Simulation summary

We ran r²SCAN on orthorhombic GaIrSe$_{3}$ (Pnma, no. 62) and found that its occupied Se 4p band center relative to the valence band maximum is -3.30 eV. When ZnGdCsTeSe2 (#63) is calculated with r²SCAN+rVV10, the occupied Zn 3d band center relative to the valence band maximum is -6.57 eV, the electron occupation of the 5s subshell per tellurium atom is 1.8, the occupied Te 5s band center relative to the valence band maximum is -10.63 eV, the electron occupation of the 5p subshell per tellurium atom is 4.9, the occupied Te 5p band center relative to the valence band maximum is -1.87 eV and the electron occupation of the 4p subshell per selenium atom is 4.9. When cubic Cs$_{2}$RbCeCl$_{6}$ (Fm$\bar{3}$m, no. 225) is calculated with r²SCAN+U, the occupied Ce 4f band center relative to the valence band maximum is -0.28 eV, the electron occupation of the 3p subshell per chlorine atom is 5.6 and the occupied Cl 3p band center relative to the valence band maximum is -3.11 eV. When orthorhombic KZnScS$_{3}$ (Cmcm, no. 63) is calculated with r²SCAN, the occupied S 3p band center relative to the valence band maximum is -1.99 eV. We ran r²SCAN+rVV10 on Ca2Ag3USe6 (C2/m, no. 12) and found that its occupied Se 4p band center relative to the valence band maximum is -2.37 eV. When monoclinic K$_{3}$ThCl$_{7}$ (Cm, no. 8) is calculated with r²SCAN+rVV10, the occupied Cl 3p band center relative to the valence band maximum is -1.23 eV. When orthorhombic K$_{5}$AsS$_{4}$Br$_{2}$ (Amm2, no. 38) is calculated with r²SCAN+rVV10, the occupied S 3p band center relative to the valence band maximum is -1.35 eV, the electron occupation of the 4p subshell per bromine atom is 5.8 and the occupied Br 4p band center relative to the valence band maximum is -1.84 eV. We ran r²SCAN+rVV10 on rhombohedral CsEr$_{6}$CI$_{12}$ (R$\bar{3}$, no. 148) and found that its occupied I 5p band center relative to the valence band maximum is -3.69 eV. When orthorhombic BaPdHfSe$_{3}$ (Cmcm, no. 63) is calculated with r²SCAN, the occupied Se 4p band center relative to the valence band maximum is -3.97 eV. When shandite-type Co$_{3}$InSnS$_{2}$ is calculated with r²SCAN, the occupied Sn 5s band center relative to the valence band maximum is -7.61 eV, the electron occupation of the 5p subshell per tin atom is 2.5, the occupied Sn 5p band center relative to the valence band maximum is -3.74 eV, the electron occupation of the 3p subshell per sulfur atom is 4.5 and the occupied S 3p band center relative to the valence band maximum is -4.79 eV. When ZnAl2Se3S (P1) is calculated with r²SCAN, the occupied S 3p band center relative to the valence band maximum is -2.58 eV. When tetragonal AuGa$_{5}$Te$_{8}$ (P$\bar{4}$2m, no. 111) is calculated with r²SCAN+rVV10, the occupied Te 5s band center relative to the valence band maximum is -11.54 eV, the electron occupation of the 5p subshell per tellurium atom is 4.2 and the occupied Te 5p band center relative to the valence band maximum is -3.12 eV.